Calculated properties

hexagonal LiH (lithium hydride) in No. 194 / PBEsol+D3(BJ) / calculated smallest valence-to-conduction band gap at the same k-point: 2.746 eV
C14H18Ag2Cl4N2 in C2/m / HISS / calculated smallest valence-to-conduction band gap at the same k-point: 1.639 eV
rhombohedral PtCdLa2O6 in No. 148, under uniaxial strain of -1.2% in the [1-100] direction / HSE06 hybrid DFT / calculated smallest valence-to-conduction band gap at the same k-point: 3.453 eV / elastic strain energy: 0.867 meV per atom / axial stress under uniaxial loading (tensile positive): -1.583 GPa
roquesite (copper indium sulfide), at a pressure of 3 GPa / HSE06 hybrid DFT / calculated smallest valence-to-conduction band gap at the same k-point: 1.432 eV [measured: CuInS2 (chalcopyrite, I-42d) at ambient pressure: band gap = 1.5 eV (298 K)]
monoclinic PtSn2HfS8 in No. 12 / HSE06 hybrid DFT / calculated smallest valence-to-conduction band gap at the same k-point: 1.692 eV
monoclinic TiZrHf2O8 in No. 12, (001) in-plane biaxial strain of +1% / evGW0@r2SCAN / calculated smallest valence-to-conduction band gap at the same k-point: 4.741 eV
monoclinic Sr2SiCN4 in No. 12, biaxially strained by -2.4% in the (001) plane, cell otherwise fixed / DFT (PBEsol) / calculated smallest valence-to-conduction band gap at the same k-point: 1.714 eV
tetragonal ordered Si0.5Sn0.5 in No. 82, (001) in-plane biaxial strain of +1.6% / HSE06 hybrid DFT / calculated smallest valence-to-conduction band gap at the same k-point: 1.251 eV / elastic strain energy: 4.837 meV per atom / average in-plane stress (tensile positive): 1.767 GPa
orthorhombic PF3 (phosphorus trifluoride) in No. 40, (100) in-plane biaxial strain of -1.5% / HSE06+D3 / calculated smallest valence-to-conduction band gap at the same k-point: 7.497 eV / hole effective mass (harmonic mean over directions): 4.600 m_e / elastic strain energy: 1.079 meV per atom / average in-plane stress (tensile positive): -0.192 GPa
hexagonal Sb2Si3S9 in No. 176, (0001) in-plane biaxial strain of -1% / HSE06+D3(BJ) / calculated smallest valence-to-conduction band gap at the same k-point: 2.868 eV
C7H8N4S in P21 / DD-RSH-CAM / calculated smallest valence-to-conduction band gap at the same k-point: 5.416 eV
C7H10NO5P in P-1, at 2 GPa / HSE06+D3(BJ) / calculated smallest valence-to-conduction band gap at the same k-point: 4.537 eV / hole effective mass (harmonic mean over directions): 1.905 m_e
monoclinic SnAsS3 in No. 12 / HSE06 hybrid DFT / calculated smallest valence-to-conduction band gap at the same k-point: 2.152 eV / median photon energy hν for optical transitions: 4.625 eV
LuSF in R-3m, +3.38% shear strain between [0001] and [11-20] / DD-PBE0 / calculated smallest valence-to-conduction band gap at the same k-point: 4.758 eV
trigonal InBAl2N4 in No. 156 / GW (G0W0@HSE06) / calculated smallest valence-to-conduction band gap at the same k-point: 2.643 eV
trigonal MgRaAsH in No. 156 / WC / calculated smallest valence-to-conduction band gap at the same k-point: 2.066 eV
rhombohedral Bi2ZnK2Rb2 in No. 166 / PBE0 / calculated smallest valence-to-conduction band gap at the same k-point: 1.712 eV
cubic TlBiF6 in No. 225, under uniaxial strain of -1.2% in the [001] direction / GLLB-SC / calculated smallest valence-to-conduction band gap at the same k-point: 4.359 eV
monoclinic BiSc2SbSe6 in No. 8 / DFT-LDA / calculated smallest valence-to-conduction band gap at the same k-point: 1.016 eV
orthorhombic MgPbSe2 in No. 59, +4.5% [010]/[100] shear strain / HSE12s / calculated smallest valence-to-conduction band gap at the same k-point: 1.882 eV
Sr2CdSeO6 in Fm-3m / HSE06 hybrid DFT / calculated smallest valence-to-conduction band gap at the same k-point: 2.268 eV / Voigt–Reuss–Hill shear modulus: 61.32 GPa / E_Hill: 160.3 GPa / elastic stiffness constant C11: 251.4 GPa / elastic stiffness constant C12: 82.08 GPa / elastic stiffness constant C44: 49.31 GPa
trigonal Ga8TeSe4S3 in No. 156, at a pressure of 1 GPa / HSE06+D3 / calculated smallest valence-to-conduction band gap at the same k-point: 1.135 eV
monoclinic Pb6S5Se in No. 12, under uniaxial strain of +1.6% in the [100] direction / r2SCAN meta-GGA / calculated smallest valence-to-conduction band gap at the same k-point: 0.691 eV
tetragonal CdK2SiSe4 in No. 121 / MS0 / calculated smallest valence-to-conduction band gap at the same k-point: 1.975 eV